DFT results

Task: estimate the MACE-MPA-0 (machine-learned potential) result for La4PdCoO8 (C2/m, #12).
Answer: volume 15.3 Å3/atom